{"formula": "cubic Rb2LiRhBr6", "sg": "Fm-3m", "xc": "derived from HSE06 under pressure (with r2SCAN+rVV10's cells and pressures)", "size of the slope of the HSE06 band gap with the logarithm of the volume [eV]": 0.48}